Computed values

DFT-PBE predicts that Li3Sb (Fm-3m) (-2.4% biaxial strain in the (111) plane) has a lowest Γ-point phonon frequency excluding acoustic modes (imaginary reported as negative) of 172.2 cm⁻¹, an average electronic part of the relative permittivity of 10.10 and a directionally averaged long-wavelength refractive index of 3.177.
DFT (LDA) gives C3 Nb1 Ta1 Ti1 (I4mm) (+1.6% biaxial strain in the (001) plane, other dimensions held) a density of states N(E) averaged over approximately EF ± 0.2 eV of 0.332 states/eV per atom, a strain energy Es of 13.15 meV/atom and an average in-plane stress (tensile positive) of 12.22 GPa.